Formula & Case & Method & Remark & Result \\
\hline
CH2NH adsorbed on Ru(10-11) & - & rev-vdW-DF2 & - & ZPE change on adsorption 0.01 eV; net adsorbate charge (Bader partitioning of the electron density) -0.54 e; work function shift on adsorption at 1 adsorbate per 0.93 nm² -0.64 eV; highest-frequency harmonic mode of the adsorbate 3349 cm-1 \\
a-Al$_{2}$O$_{3}$ (7.2 OH/nm²) & reaction [C2H5O]* + Ru(tmm)(CO)3 → [C2H5O]Ru(tmm)(CO)2* + CO (Ru(tmm)(CO)3 = tricarbonyl(trimethylenemethane)ruthenium) at a full inhibitor layer of ethanol (bound by EtOH + OH* → C2H5O* + H2O; 5.4 per nm²), less one molecule per cell,, simulation cell cross-section 1.11 nm² & ωB97M-V//r²SCAN+rVV10 & not checked against measurements; one patch of a glass that a learned potential made; the separated products may be too high; the slab has a lower form & reaction energy from the separated reactants to the separated products 0.90 eV \\
amorphous mixed oxide of indium, gallium and zinc in the atomic proportions 1:3:6 & In atom (bonded to 5 O at 2.04 to 2.25 Å), defect-free, melt-quenched sample 4 & r²SCAN with semicore states & such values missed their lab check, which had only other elements; a learned potential made the glass & indium-115 quadrupolar coupling C_Q 276 MHz \\
Ga-site Sn near the a-Al$_{2}$O$_{3}$/a-InGa$_{3}$Zn$_{2}$O$_{8}$ interface & within non-crystalline InGa$_{3}$Zn$_{2}$O$_{8}$, 2.2 Å from interface no. 1 & r²SCAN & one site in one model; shallow levels aren't counted & charge state stable throughout the band gap of amorphous InGa$_{3}$Zn$_{2}$O$_{8}$ 1 e \\
asymmetric 73° grain boundary (-1 0 4)/(2 0 1) in D022 Al3Ti & - & LAK + Landauer transport & the same calculation in r2SCAN missed its lab check on pure metals' clean boundaries; a form of nearly equal energy has another resistance & RA product 2.14 fΩ m²; ⟨R⟩ for electrons impinging from the ($\bar{1}$ 0 4) grain 51.9 %; ⟨R⟩ for electrons impinging from the (2 0 1) grain 54.8 %; Landauer conductance per unit area 0.2494 ×10¹⁵ S/m² \\
gas-phase ligand-exchange reaction MoO$_{2}$Cl$_{2}$ + SiH$_{2}$I$_{2}$ → MoO$_{2}$ClI + SiH$_{2}$ClI & - & transition-state theory with Eckart tunneling on PBE0-D3(BJ)//ωB97X-D3(BJ) & not checked against measurements & log10 of the high-pressure-limit rate constant (cm³ molecule⁻¹ s⁻¹) at 100 °C -27.4; log10 of the high-pressure-limit rate constant (cm³ molecule⁻¹ s⁻¹) at 200 °C -24.8; log10 of the high-pressure-limit rate constant (cm³ molecule⁻¹ s⁻¹) at 300 °C -23.2; log10 of the high-pressure-limit rate constant (cm³ molecule⁻¹ s⁻¹) at 400 °C -22.0 \\
OH⁺ + Cr(OH) + 2e⁻ fragmentation channel of gas-phase Cr(OH)$_{2}$ under electron impact & - & ωB97M-V//ωB97X-D3(BJ) & not checked against measurements & thermochemical reaction threshold ΔE(0 K) 17.08 eV \\
monoclinic (P21/c) HfO2 with Gd on 6.25% of the cation sites, Si on 3.12% of the cation sites and compensating vacancies on 1.56% of the O sites & stress-free, one quasi-random Hf29Gd2SiO63 cell & r²SCAN+rVV10 & not checked against measurements & isotropic aggregate bulk modulus, (K$_{V}$ + K$_{R}$)/2 185 GPa; isotropic aggregate shear modulus, (G$_{V}$ + G$_{R}$)/2 86 GPa \\
reaction Ti(CH3)* → Ti* + CH3* on Si-terminated C49-TiSi2(021) (axes a < c < b) & - & rev-vdW-DF2 & this method missed its lab check & activation energy (E$_{a}$) relative to the adsorbed reactant state 1.09 eV \\
adsorbed SiCl$_{4}$ on the clean (001) face of tetragonal W$_{2}$N (isostructural with β-Mo$_{2}$N) & coverage 0.68 per nm², reacted: split into Si (on W) and 4 × Cl (on W), 4 Si-Cl bonds opened & vdW-DF2 & the same calculation in r2SCAN+rVV10 missed its lab check; the clean slab has a lower form in this method; the surface is metastable, as it has a lower form; other products may be lower & reactive adsorption energy E$_{ads}$ vs. gas-phase adsorbate (more negative = stronger binding) -5.17 eV \\
amorphous mixed oxide of indium, gallium and zinc in the atomic proportions 5:1:3 & O atom (bonded to 2 In, 1 Ga and 1 Zn; 3.69 Å from the defect) at interstitial H (charge +1; as a hydroxyl; nearest metals Zn at 2.4 Å, In at 2.7 Å, Ga at 2.8 Å, In at 2.8 Å and Zn at 3.0 Å) & r²SCAN & not checked against measurements; a learned potential made the glass; without the cell's charged background, about 0.2 eV higher per unit of positive charge; with the core hole its sign may differ & initial-state O 1s core-level binding energy shift relative to the O average in the defect-free film 0.18 eV; initial-state chemical shift of the O 1s XPS binding energy from the same atom's defect-free value 0.16 eV \\
bare Mo(110) slab & MoOCl4 adsorbed on a full inhibitor layer of aniline (bound by aniline → C6H6N* + ½ H2; 2.6 per nm²), less one molecule per cell,, simulation cell cross-section 1.54 nm² & transition-state theory on rev-vdW-DF2//r²SCAN+rVV10 & not checked against measurements; with estimated vibrations & Arrhenius E$_{des}$ for intact molecular desorption at 400 °C 5.42 eV; log10[k$_{des}$,mol (s⁻¹)] at 250 °C -34.7; log10[k$_{des}$,mol (s⁻¹)] at 400 °C -23.0; log10[k$_{des}$,mol (s⁻¹)] at 550 °C -15.6 \\
bare NiAl(110) & surface Al atom (bonded to 6 Ni and 4 Al, and to In of the adsorbate; 0.1 Å below the adsorbate-free surface's top heavy atom; one of 2 alike) beside reacted InMe3 (split into C2H6In (on Al and Ni) and CH3 (on Al and Ni)), coverage 1.08 per nm² & PBEsol ΔSCF on r²SCAN+rVV10 geometries & its lab check passed, but had no case like this; other products may be lower & Al 2p3/2 CLS relative to the substrate component 0.03 eV \\
La–Ge co-doped polar o-phase ZrO$_{2}$ (Pca2_1) with La on 6.25% and Ge on 3.12% of cation sites, compensated by vacancies on 1.56% of O sites & zero stress, single Zr$_{29}$La$_{2}$GeO$_{63}$ SQS, homogeneous polarization switching via Pbcm, O ions crossing the cation planes & PBEsol & the same calculation in r2SCAN+rVV10 missed its lab check; real films switch at far lower fields & intrinsic switching field from the maximum slope of the energy path, forward 16.9 MV/cm; homogeneous-switching coercive field from the path's steepest slope, backward 15.4 MV/cm \\
Si$_{0.5}$Ge$_{0.5}$(001)-(2×1) with H background coverage around the reaction site, fully strained to Si (−2.0%) & reaction Si2H6(g) → SiH3* + SiH3* (dissociative adsorption; SiH3 goes to the Si atom and SiH3 to the Ge atom) at the two atoms of one dimer (bare Si and bare Ge), periodic surface cell, 2.36 nm² & transition-state theory on rev-vdW-DF2//r²SCAN+rVV10 & r2SCAN+rVV10 missed its lab check on barriers; one random arrangement of the alloy & log10 of the rate constant in s⁻¹ from the adsorbed state at 800 °C 8.9; log10 of the rate constant in s⁻¹ from the adsorbed state at 1000 °C 9.4 \\
bare buckled-dimer Ge(100), p(2×2) cell, following fluorine adsorption to 15.6 × 10¹⁴ cm⁻² & removal of one surface atom as GeF4(g), 1.28 nm^2 surface supercell & r²SCAN+rVV10 & not checked against measurements; a rebuilt layer, which a real surface needn't reach; an upper bound & ΔE$_{rem}$ (minimum over sites found, any ligands supplied by the surface) 1.67 eV \\